First-principles data

Al3Ga2P3Se3 [Pmm2] was studied in rSCAN, where its calculated band gap equals 1.39 eV.
Within DD-r2SCANH, Sr2RuH6 [Fm-3m] (+2% biaxial strain in the (001) plane) is found to have a calculated band gap of 4.64 eV.
Within v2-sregTM, Gd3CsNa2S6 [C2/m] is found to have a calculated band gap of 2.08 eV.
NaAlSnTeSe3 [P1] (at 6 GPa) was studied in PBEsol, where its calculated band gap equals 1.11 eV.
TlTeS [Cmcm] (at 4.5 GPa) was studied in HSE06 (remark: doubtful: it relaxed to a cell whose proportions differ from the given one's by over 8%), where its calculated band gap equals 0.00 eV.
Within r2SCAN0, Pb2Sn2Se2TeS [Cm] is found to have a calculated band gap of 1.46 eV.
Within HSE06, ordered MgS0.25Se0.75 [Pm-3m] (-1.6% uniaxial strain along [110]) is found to have a calculated band gap of 2.74 eV.
Within HSE06, ordered Si2.5Ge1.5C [Cm] is found to have a calculated band gap of 0.00 eV.
Within B3PW91, ordered Ba1.5Sr0.5Ag2Se3 [Cm] (-0.5% biaxial strain in the (100) plane) is found to have a calculated band gap of 2.32 eV.
BaPt2Cu4 [I4/mmm] was studied in PBEsol, where its calculated band gap equals 0.00 eV.
Ca3Mg2Cu2As4 [P-3m1] was studied in HISS, where its calculated band gap equals 1.23 eV.
Ta2PtTi3 [R-3m] was studied in r2SCAN, where its calculated band gap equals 0.00 eV.
Ga2BN2P [Imm2] (+2% uniaxial strain along [001]) was studied in LDA, where its calculated band gap equals 1.16 eV.
Within rSCAN, MgScPtCu [F-43m] is found to have a calculated band gap of 0.00 eV.
Within DD-r2SCANH, ordered Cd2Si0.5Ge0.5O4 [F-43m] is found to have a calculated band gap of 3.61 eV.
Within HSE06, Na2InGaSe4 [I-4] (at 1 GPa) is found to have a calculated band gap of 2.63 eV.
Within HSE06, ordered Ge0.2Si0.8 [Imma] is found to have a calculated band gap of 1.07 eV. Experiment gives Ge0.2Si0.8 (alloy, amorphous) an optical gap of 1.62 eV (film, hydrogenated (a-Si1-xGex:H), glow discharge).
Rb2AgNbO4 [I-4] was studied in HSE06, where its calculated band gap equals 3.67 eV.
Within LDA+U+SOC, LuIr [P63/mmc] is found to have a calculated band gap of 0.00 eV.
Within TPSS, YScZnIn [F-43m] (on the lattice of YScAgIn) is found to have a calculated band gap of 0.00 eV.
BaSr2O3 [Immm] was studied in HSE06, where its calculated band gap equals 3.91 eV.
BeHF [I212121] was studied in B1WC, where its calculated band gap equals 7.61 eV.
Within SCAN, LT-TiPtGe is found to have a calculated band gap of 1.17 eV.
w-aluminum nitride was studied in r2SCAN+rVV10, where its calculated band gap equals 4.88 eV. In the lab, AlN (P63mc) shows a band gap of 6.2 eV (wurtzite, 298 K).